At the transition-state theory on r2SCAN+rVV10 (no better than guessing on published processes) level, the initial uptake of dichlorobis(cyclopentadienyl)hafnium with no inhibitor on clean tungsten (110) versus OH-terminated amorphous SiO₂ (4.1 OH/nm²) (partial pressure of the precursor: 10 Pa) (remark: this method missed its lab check on sticking probabilities; first steps on ideal surfaces, not a film's selectivity; one patch of a glass that a learned potential made; the limits are for a further step that takes 1 s or no time; the reference surface relaxed to a lower form; the slab has a lower form; this approach missed its lab check on selectivity; uptake on SiO2 may be too low; uptake on W(110) may be too high) shows a lower estimate of log10 of the relative uptake rate, W(110) vs. SiO₂, at T = 150 °C of 0.0 and an upper estimate of log10 of the uptake rate on W(110) relative to SiO₂ at 150 °C of 2.0.